Simulation summary

Compound & Space group & Method & Mass density [g/cm3] & ⟨dNN⟩ [angstrom] & Cell parameter a [angstrom] & Cell parameter along the c axis [angstrom] & avg. distance from Se to its 4 NNs [angstrom] & avg. distance from Te to its 4 NNs [angstrom] \\
\hline
Cd4O2TeSe & I-4 & r²SCAN & 6.251 & 2.355 & 5.732 & 11.13 & 2.692 & 2.804 \\